According to LAK on r2SCAN geometries, an O atom (bonded to 2 Ga and 1 Zn; 3.50 Å from the defect) at an O vacancy holding one H (charge +1; as H on metal; the missing O was bonded to 1 In and 3 Zn; nearest metals Zn at 1.8 Å, Zn at 2.0 Å, In at 2.2 Å, Zn at 2.6 Å and Ga at 3.3 Å) in InGaZnO4 (amorphous) (remark: such values missed their lab check; a learned potential made the glass) has a C_Q(¹⁷O) of 4.92 MHz.